{"compound": "CoPd3Fe3", "space_group": "R3m", "method": "DFT (r2SCAN)", "net magnetization [μB/atom]": 1.71}
{"compound": "AgTeO3", "space_group": "C2/m, monoclinic", "method": "SCAN+rVV10", "average volume per atom [Å³ per atom]": 15.9}